DFT results

At the DD-PBE0 on HSE06 geometries level, the Zr–N complex (Zr_{Hf}–N_{i}) in monoclinic HfO2 in P2_1/c (charge 0, spin 1/2, about C1 symmetry, nucleus: Zr with 7 O at 2.05 to 2.32 Å and 1 N at 2.73 Å, part of the defect, 2.73 Å from the atom with the most spin) (remark: this charge is never the stable one; the isotropic part lacks core polarization) shows an axial hyperfine parameter b of ⁹¹Zr (defined by A∥ = a + 2b) of -0.70 MHz.